DFT (r2SCAN) run on amorphous In-Ga-Zn oxide (In:Ga:Zn = 2:1:2), Ga atom (bonded to 4 O at 1.80 to 1.86 Å), defect-free, quenched sample 1 (remark: such values missed their lab check; a learned potential made the glass) finished: ⁷¹Ga quadrupole coupling C_Q (eQV_zz/h) = 17.5 MHz, EFG asymmetry parameter η = 0.64
r2SCAN-D4//rev-vdW-DF2 run on solid Mo(C5H4tBu)2Br2, molecular crystal, space group P21212, 2 formula units per primitive cell (remark: the same calculation in rev-vdW-DF2 missed its lab check on differences between like compounds; melting and decomposition are ignored; this method overstates metal-organics' vapor pressures, on average over tenfold) finished: vapour pressure at 25 °C expressed as log₁₀(p/Pa) = -7.0, vapour pressure at 225 °C expressed as log₁₀(p/Pa) = 2.4, vapour pressure at 275 °C expressed as log₁₀(p/Pa) = 3.6, vapour pressure at 325 °C expressed as log₁₀(p/Pa) = 4.7, temperature at which the vapour pressure of the solid reaches 1 Torr = 490 K
ωB97M-V//ωB97X-D3(BJ) run on gaseous HfCp(OH), name: (cyclopentadienyl)(hydroxo)hafnium finished: proportion of Hf 5d character in the extra electron's orbital in the optimised anion structure = 76 %, proportion of C 2p character in the extra electron's orbital in the optimised anion structure = 13 %, proportion of Hf 6s character in the extra electron's orbital in the optimised anion structure = 7 %, fraction of the relaxed anion's excess-electron orbital outside the occupied free-atom shells = 4 %, root-mean-square radius of the excess electron's orbital at the optimized anion geometry = 1.9 Å
hybrid DFT (HSE06) run on V_O near the a-HfO2/a-InGaZnO4 interface, 5.1 Å into the amorphous InGaZnO4 from interface 1, at a site bonded to 2 Ga + 1 In + 1 Zn (remark: one site in one model; one charge is only metastable; the glass itself may hold the carrier; the defect moves or rebonds away from this site; not converged with the cell's size; a lower structure may be missing; this method missed its lab check) finished: (+2/0) charge transition level above the VBM of amorphous InGaZnO4 = 3.35 eV, trap depth below the conduction band of amorphous InGaZnO4, +2/0 transition = -0.72 eV, (+2/0) charge transition level above the VBM of amorphous HfO2 = 3.11 eV, trap depth below the conduction band of amorphous HfO2, +2/0 transition = 2.45 eV